Simulation summary

precursor complex in the gas-phase ligand metathesis of ReCl₅ with BH₃ giving ReHCl₄ and BH₂Cl, on the triplet surface
functional: r2SCAN-D4//ωB97X-D3(BJ)
remark: not checked against measurements; strong spin-orbit coupling is left out
relative enthalpy ΔH at 298 K (isolated reactants taken as zero): -30.5 kJ mol⁻¹

reaction Ni(tmeda)Cl2(g) + 8/3 SiH3CH3(g) → NiSi2(s) + tmeda(g) + 2/3 SiHCl3(g) + 4/3 C2H4(g) + 5 H2(g), tmeda: tetramethylethylenediamine
functional: ωB97M-V with measured sublimation enthalpies and rev-vdW-DF2's formation energy of the solid
remark: this method missed its lab check
reaction enthalpy at 298 K: 0.60 eV

reaction Ru(EtCp)(dmpd)(g) + CH3OH(g) → Ru(s) + Hdmpd(g) + EtCpH(g) + HCHO(g), EtCpH: 1-ethylcyclopentadiene, Hdmpd: 2,4-dimethyl-1,3-pentadiene, dmpd: 2,4-dimethylpentadienyl
functional: rev-vdW-DF2
remark: this method missed its lab check, putting depositions too far uphill
ΔE_rxn (electronic): 0.55 eV
Δ_rG at 200 °C, p_i = 1 bar for every gas: -0.59 eV
Δ_rG at 300 °C, p_i = 1 bar for every gas: -0.81 eV
Δ_rG at 400 °C, p_i = 1 bar for every gas: -1.02 eV

zinc-blende ZnS [F-43m], Ir on Zn's site
functional: DD-RSH-CAM
remark: spin-orbit coupling matters here, and is left out; less sure for a partly filled d or f shell; a charge may not be stable
(2-/-) CTL above the VBM: 4.07 eV
(2-/-) CTL below the CBM: 0.02 eV

MgZnSe₂ [P4̄m2, No. 115], bismuth dopant on a selenium site, chemically ordered alloy
functional: DFT-HSE06
shortest Bi–Se bond length, q = +3: 2.76 angstrom
off-center displacement of Bi (charge state +3): 1.19 angstrom
shortest Bi–Zn bond length, q = +1: 2.68 angstrom
off-center displacement of Bi (charge state +1): 0.49 angstrom
shortest Bi–Zn bond length, q = -1: 2.56 angstrom
off-center displacement of Bi (charge state -1): 0.10 angstrom

aminated monoclinic HfO2(001), with 3.8 bridging NH2 and 3.8 bridging OH per nm², then modified (added HF: 0.9 per nm²), recoil ejection of F from the surface, kick along the outward normal to the F atom, which has 2 F-Hf bonds to the surface and lies 1.60 Å below the highest atom, 1.06 nm² cell at 0 K, one trajectory after a recoil of 10.18 eV
functional: r2SCAN molecular dynamics
remark: the fragment may still share charge with the slab where its flight was stopped
normal translational energy E_n of F at time 42.93 fs: 4.80 eV
normal translational energy E_n of F at time 49.37 fs: 4.40 eV
normal translational energy E_n of F at time 57.42 fs: 3.98 eV
normal translational energy E_n of F at time 65.81 fs: 3.64 eV
normal translational energy E_n of F at time 74.47 fs: 3.42 eV

Al(C2H5)2(dmap) adsorbed on Al/Cu-terminated η2-CuAl(001) (axes b < c < a), dmap: 1-dimethylamino-2-propoxide
functional: RPBE//rev-vdW-DF2
remark: the same calculation in rev-vdW-DF2 missed its lab check
adsorption energy ΔE_ads (exothermic negative): -0.29 eV
formation energy (reference states: Al(s), CH₄(g), H₂O(g), NH₃(g), H₂(g)): 7.49 eV

silicon dangling bond back-bonded to three oxygen atoms near the interface of SiO₂ with Si₀.₇₅Ge₀.₂₅(110) coherently strained to Si, 4.3 Å into the amorphous SiO2 from interface 2, total charge 0, reaction: Si-H + HF → Si-F + H2
functional: r2SCAN + transition-state theory with a kT/h prefactor
remark: one path at one site in one model; not checked against measurements
log10 k_f (k_f in s⁻¹, ZPE-corrected) at 125 °C: -5.3
log10 k_f (k_f in s⁻¹, ZPE-corrected) at 400 °C: 2.4

unmodified tantalum (110), ordered monolayer of the thiol C12H10S (R-SH → RS* + ½ H2, R = biphenyl-4-yl)
functional: optB88-vdW on rev-vdW-DF2 geometries
remark: not checked against measurements; a small difference, which magnifies errors
incremental reaction energy per added molecule (4.35 → 5.21 nm⁻², negative if exothermic): -2.0 eV

pristine C54 TiSi₂(001), C atom (in C6H18HfN3; bonded to 3 H and N; C-N 1.45 Å) of reacted HfCp(NMe2)3 (split into C6H18HfN3 (on Si and Ti) and C5H5 (on Ti)), surface coverage 0.64 nm⁻²
functional: PBEsol ΔSCF on r2SCAN+rVV10 geometries
remark: not checked against measurements; the thin slab distorts; the surface is metastable, as it has a lower form; other products may be lower; the hole is probably overscreened in this small cell; a charge-transfer final state, so the main line may lie higher
E_B(C 1s) + Φ(adsorbate-free surface) − E_B(C 1s, C bonded to 3 H and N in gas-phase HfCp(NMe2)3): -0.64 eV

OH/H-terminated Ge(100)-(2×1) (one of each per dimer, all OH on the same side of the dimer row), band of the C-C stretch of CH3 bonded to C (mixed with the N-C stretch of CH3 bonded to N; N-C stretch of CH2 bonded to C and N; the 2nd highest in wavenumber of 3 such; one mode per cell) at the reacting site after the step O-H* + Hf(NEtMe)4 → O-Hf(NEtMe)3* + HNEtMe, lateral cell size 1.3 nm²
functional: rev-vdW-DF2
remark: the product may have lower forms
mean length of the bonds involved in the stretch: 1.530 angstrom

interphase-boundary diffusion of Hf along coincidence-matched Rh(111)/O-terminated α-quartz SiO₂(0001), domain-matched at 13:4 surface unit cells, 13.9° twist, SiO₂ carrying strains of -1.5% and -1.5%
functional: DFT-PBEsol
remark: the same calculation in r2SCAN missed its lab check; an idealized interface
excess energy of Hf on a substitutional site over the most favorable Hf configuration there: 0.00 eV

rutile SnO₂(110), hydroxylated with 4.7 terminal OH/nm² and 4.7 bridging OH/nm², reaction O-In(acac)2* + H2O → O-In(OH)(acac)* + Hacac (co-reactant's ligand exchange; following O-H* + In(acac)3 → O-In(acac)2* + Hacac; the grafted In is bonded to one O and one OH of the surface), 1.29 nm² slab cell
functional: r2SCAN+rVV10
remark: not checked against measurements; other bonds change too; sensitive to the slab's thickness
energy of reaction between isolated reactants and isolated products: 0.58 eV
energy of the adsorbed products relative to the separated reactants, before desorption: -0.68 eV
energy required to desorb the gaseous product: 1.26 eV

a bilayer of GaSe-type In2SSe (S-In-In-Se from the bottom) in AbbA AbbA stacking, sites lettered from the bottom, anions in capitals
functional: DFT (LDA)
remark: not checked against measurements
stacking energy relative to AbbA BccB: 79.01 meV per unit cell
interlayer distance between facing atomic planes: 3.656 angstrom
Δφ (electrostatic potential in vacuum, above minus below): 416.6 mV

ZB GaAs, gold dopant on a gallium site, overall spin moment 2 μB when the defect charge is 0, 1 μB when it is -1
functional: DFT-HSE06
remark: the spin is unsure; such energies were too low in their lab check
vertical optical emission energy, conduction band to defect, charge 0 before capture: 0.83 eV
vertical absorption energy for exciting an electron from the defect at charge -1 to the conduction band: 1.05 eV
photon energy of vertical emission on hole capture at charge -1, if radiative: 0.30 eV
vertical photoionization energy for hole emission from charge state 0: 0.52 eV

wz-CdSe (P6_3mc) with 2.78% Al substitution on the Cd sublattice, 4.9×10²⁰ cm⁻³, neutral dopant repeated periodically, cell clamped at the dopant-free r2SCAN+rVV10 lattice, SO coupling ignored
functional: DFT-r2SCAN
remark: the same calculation in HSE06 missed its lab check
calculated carrier-induced bandgap shift at matched electron density (undoped host, uniform neutralising background): -0.014 eV
optical gap widening in a charged cell of the undoped host with as many extra electrons and a uniform positive background: 1.230 eV
optical mass of the pristine host at the same free-electron density with compensating jellium: 0.332 m0
intraband plasma frequency of the pure host at equal electron doping with a homogeneous neutralizing background: 1.42 eV

gaseous Co(acac)(CO)⁺, quartet, cation of: (acetylacetonato)(carbonyl)cobalt
functional: ωB97X-D3(BJ)
ZPE: 3.299 eV

Zn₄SeS₃ [P4̄3m, No. 215], niobium dopant on a zinc site, chemically ordered alloy
functional: DFT-HSE06
ZPL energy for electron capture by the +2 charge state: 2.36 eV
relaxation energy for electron capture in charge state +2: 0.35 eV
average vibrational quantum for electron capture by a centre of charge +2: 35 meV
HR factor S, lower limit (e⁻ capture, charge state +2): 10.0
classical electron capture barrier for charge state +2: 2.88 eV
peak photon energy emitted if electron capture by the +2 charge state is radiative: 2.01 eV

normal spinel MgAl₂O₄, tin dopant on a magnesium site
functional: DFT-HSE06
zero-phonon line (ZPL) for hole capture at q = +1: 4.10 eV
structural relaxation energy after a defect of charge +1 captures a hole: 1.31 eV
mean energy of the phonons coupled to hole capture by a centre of charge +1: 88 meV
Huang–Rhys factor (lower bound) for hole capture in the +1 charge state: 14.9
ΔE_b (classical, nonradiative hole capture, q = +1): 1.50 eV
free-to-bound emission peak (radiative hole capture, initial q = +1): 2.79 eV

Si-O scission by HF with H₃PO₄ (aqueous, SiO₂ modeled as the cluster Si(OSiH₃)₃-OSiH₃), 3 more waters included explicitly, 1 mol dm⁻³ etchant with its components already associated, proceeds associatively
functional: r2SCAN-D4/SMD//B3LYP-D4
remark: this method missed its lab check
Gibbs energy ΔG of the post-reactive complex relative to the reactants at infinite separation (25 °C): 24.3 kJ mol⁻¹

Si dangling bond (Si₂Ge back-bonds) near the interface of SiO₂ with Si₀.₅Ge₀.₅(001) strained to the Si lattice, 0.8 Å into the Si0.5Ge0.5 from interface 2, total charge 0, reaction: Si-H + HF → Si-F + H2
functional: r2SCAN + transition-state theory with a kT/h prefactor
remark: one path at one site in one model; not checked against measurements
common logarithm of the zero-point-corrected back-reaction rate in s⁻¹ at 125 °C: -8.8
common logarithm of the zero-point-corrected back-reaction rate in s⁻¹ at 400 °C: 0.3

SiCl₄* → SiCl₃* + Cl* on Si-terminated CoSi₂(111) with 16.1 Si/nm² preadsorbed, simulation cell of 1.12 nm² in the surface plane
functional: RPBE//rev-vdW-DF2
remark: the reactant is unbound in this method, so this means little
forward activation barrier from the adsorbed reactant: 1.21 eV

P segregated at the Σ7 (321)[1̄11] symmetric tilt grain boundary in fcc Cu, 1 solute atom per 0.96 nm²
functional: RPBE
remark: only its sign in r2SCAN was checked against measurements
Δ(2γ_int) per solute atom in the Rice-Wang model, solute at its most stable site on either fracture surface (negative = embrittling): -0.47 eV

a-InGaO (In:Ga = 1:5), O atom (bonded to 3 Ga; 2.53 Å from the defect) at an O vacancy holding one H (charge -1; as H on metal; the missing O was bonded to 3 Ga; nearest metals Ga at 1.6 Å, Ga at 1.8 Å, Ga at 2.5 Å, Ga at 3.4 Å and Ga at 3.6 Å)
functional: DFT-r2SCAN
remark: not checked against measurements; a learned potential made the glass; metals trap two of the electrons, and in HSE06 such forms are almost never as stable as charge +1; without the cell's charged background, about 0.2 eV higher per unit of positive charge; with the core hole its sign may differ
initial-state O 1s core-level binding energy shift relative to the O average in the defect-free film: -0.10 eV
initial-state chemical shift of the O 1s XPS binding energy from the same atom's defect-free value: -0.25 eV

bare rutile TiO2(110), ordered monolayer of the carboxylic acid C13H26O2 (R-COOH → RCOO* + H*, R = dodecyl, H* on a surface anion), 3.49 molecules per nm², 2 per cell
functional: rev-vdW-DF2
remark: this kind of calculation missed its lab check; sensitive to the slab's thickness; such changes were mostly too negative
vacuum level shift ΔE_vac on coating, excluding band bending: -1.29 eV

Al₃Zr [I4/mmm, No. 139], free-standing wire, 0.94 nm across and running along [100],, D0₂₃ structure, 16 atoms per repeat unit, composition Al₁₂Zr₄
functional: PBEsol on rescaled r2SCAN geometries
remark: not checked against measurements
energy ΔE above the bulk crystalline phase (T = 0 K): 0.937 eV per atom
surface excess energy based on nominal area at 0 K: 2.05 J/m²

the gas-phase dissociative ionization e⁻ + ScEt3 → ScEt2 + C2H5⁺ + 2 e⁻
functional: r2SCAN-D4//ωB97X-D3(BJ)
remark: not checked against measurements
0 K thermochemical threshold energy: 11.04 eV

the reaction Hf(CH3O)(MeCp)2(NH2)* → Hf(CH3OH)(MeCp)2(NH)* on Hf/N-terminated HfN(100)
functional: r2SCAN+rVV10//rev-vdW-DF2
remark: this method puts whole depositions too far uphill; a pose with a barely broken bond is lower
ΔE_rxn (species adsorbed separately): 1.97 eV

amorphous oxide with a metal composition of In:Ga:Zn = 1:4:1, Ga atom (bonded to 4 O; 3.93 Å from the defect) at an O vacancy (charge +2; the missing O was bonded to 2 Ga and 1 Zn; nearest metals Ga at 1.9 Å, Zn at 2.1 Å, Ga at 2.6 Å, Ga at 3.4 Å and Ga at 3.4 Å)
functional: DFT-r2SCAN
remark: not checked against measurements; a learned potential made the glass; includes a lasting rearrangement of the glass; without the cell's charged background, about 0.2 eV higher per unit of positive charge; with the core hole its sign may differ
initial-state Ga 1s core-level binding energy shift relative to the Ga average in the defect-free film: 0.01 eV
initial-state chemical shift of the Ga 1s XPS binding energy from the same atom's defect-free value: -0.14 eV

baddeleyite (ZrO₂), defect pair of a hafnium dopant on a zirconium site and a chlorine dopant on an oxygen site, charge 0, spin 1/2, on the O site with 3 Zr at a mean 2.09 Å, about C1 symmetry, nucleus: Zr with 7 O at 2.06 to 2.29 Å, 3.12 Å from the atom with the most spin
functional: PBEsol on HSE06 geometries
remark: hardly checked against measurements for such a metal; the orbital term is left out, and may be large; the isotropic part lacks core polarization
⁹¹Zr dipolar hyperfine term T (A∥ = a_iso + 2T): -6.53 MHz

HfO₂(100) thin-film capacitor (tetragonal P42/nmc polymorph) with N-terminated TiN(111) electrodes at zero bias (short circuit), 8 cation planes thick, polar-phase lattice imposed, pseudocubic Miller indices, fourfold axis in the interface plane along the polar phase's long axis, rock-salt TiN strained to the film, atomically sharp single-domain model
functional: r2SCAN+rVV10
remark: not checked against measurements; an electrode reconstructed
P_⊥ (E = 0, mid-film structure, vs. cubic fluorite): 4.2 μC cm⁻²
electric displacement field at the center of the film: 4.4 μC cm⁻²
out-of-plane strain ε_zz in the middle of the film (vs. bulk at the same in-plane lattice constants): 0.3 %

α-cristobalite SiO₂(101) surface with 4.9 single silanol groups/nm², reaction O-SiH(NMe2)(OH)* + H2O → O-SiH(OH)2* + HNMe2 (co-reactant's ligand exchange; following O-H* + SiH(NMe2)3 → O-SiH(NMe2)2* + HNMe2 and then O-SiH(NMe2)2* + H2O → O-SiH(NMe2)(OH)* + HNMe2; the grafted Si is bonded to one O of the surface), periodic cell with a 1.63 nm² cross section
functional: HSE06-D3(BJ)//r2SCAN+rVV10 with a CCSD(T) cluster correction
remark: not checked against measurements; the by-product is still bonded
reaction energy ΔE_r before product desorption, referenced to the separated reactants: -0.23 eV
ΔE_des (gaseous product): 0.25 eV